First-principles data

PET-MAD-S 1.6 (machine-learned potential) gives BaSrMg₂Zn₂N₄ [#38] a lowest zone-center optical phonon frequency (negative if imaginary) of -230.0 cm⁻¹. SevenNet-0 (machine-learned potential) predicts that NaCl-type NpS ((001) biaxial strain, ε∥ = +2.4%, ε⊥ = 0) has a lowest zone-center optical phonon frequency (negative if imaginary) of 182.6 cm⁻¹. PET-OMat-S (machine-learned potential) predicts that Ti₂Ni₇ [#69] has a lowest zone-center optical phonon frequency (negative if imaginary) of -62.57 cm⁻¹. PBEsol predicts that CuBiTe₃ [#36] has a lowest zone-center optical phonon frequency (negative if imaginary) of 15.33 cm⁻¹. PBEsol predicts that MgHfO3 [P4mm] has a lowest zone-center optical phonon frequency (negative if imaginary) of 68.58 cm⁻¹, a one-third of the trace of the high-frequency dielectric tensor of 3.918, a mean long-wavelength refractive index of 1.980 and an optical birefringence (extraordinary minus ordinary) of -0.012. PET-MAD-S 1.6 (machine-learned potential) gives LaIrAg [#74] a lowest zone-center optical phonon frequency (negative if imaginary) of 33.16 cm⁻¹. PBEsol predicts that LiTaSe2 [P63/mmc] (on the lattice of LiTaS2) has a lowest zone-center optical phonon frequency (negative if imaginary) of 58.57 cm⁻¹. MACE-MPA-0 (machine-learned potential) gives BaVO₂H [#123] a lowest zone-center optical phonon frequency (negative if imaginary) of 119.4 cm⁻¹. MACE-MPA-0 (machine-learned potential) predicts that Pb₄O₂TeSe [#38] has a lowest zone-center optical phonon frequency (negative if imaginary) of -49.17 cm⁻¹. PET-MAD-S 1.6 (machine-learned potential) predicts that Ta₂Pd₃Au₄ [#12] has a lowest zone-center optical phonon frequency (negative if imaginary) of 60.76 cm⁻¹. PET-OMAD-S (machine-learned potential) predicts that PbMgSnS3 [P3m1] has a lowest zone-center optical phonon frequency (negative if imaginary) of 45.80 cm⁻¹. optPBE-vdW gives TaIrCuIn [F-43m] a lowest zone-center optical phonon frequency (negative if imaginary) of 102.3 cm⁻¹. PBEsol gives Y6Ir4AgAu [I4/mmm] a lowest zone-center optical phonon frequency (negative if imaginary) of 50.71 cm⁻¹. CHGNet 0.3.0 (machine-learned potential) gives a nanosheet of ZrS₂ (lattice fixed to that of SnS₂) a lowest zone-center optical phonon frequency (negative if imaginary) of 177.0 cm⁻¹. r2SCAN predicts that ZnIn₂Se₄ [#111] has a lowest zone-center optical phonon frequency (negative if imaginary) of 55.60 cm⁻¹. PBEsol predicts that Mg₄La₄CdAg₃In₄ [#215] has a lowest zone-center optical phonon frequency (negative if imaginary) of 27.78 cm⁻¹. rVV10 gives C10H34N4Rb2O22P4 [P-1] a lowest zone-center optical phonon frequency (negative if imaginary) of 33.24 cm⁻¹. PBEsol predicts that Zr3PdNiCuAl3 [P-6] has a lowest zone-center optical phonon frequency (negative if imaginary) of 128.9 cm⁻¹. PBEsol gives Zr₂Cu₂GeSiSb₂ [#115] a lowest zone-center optical phonon frequency (negative if imaginary) of 71.68 cm⁻¹. MACE-MPA-0 (machine-learned potential) gives CrNi₅ [#123] a lowest zone-center optical phonon frequency (negative if imaginary) of 106.4 cm⁻¹. PET-MAD-S 1.6 (machine-learned potential) gives Sn2Cd3SeTe4 [Cm] a lowest zone-center optical phonon frequency (negative if imaginary) of 22.58 cm⁻¹. SevenNet-l3i5 (machine-learned potential) predicts that Au2ZnO4 [Fd-3m] has a lowest zone-center optical phonon frequency (negative if imaginary) of -344.6 cm⁻¹. HISS gives Nb₂In [#139] a lowest zone-center optical phonon frequency (negative if imaginary) of 158.0 cm⁻¹. PET-OMAD-S+D3(BJ) (machine-learned potential) predicts that C₂H₇N₃O₂ [#2] (pressure: 4 GPa) has a lowest zone-center optical phonon frequency (negative if imaginary) of 79.28 cm⁻¹.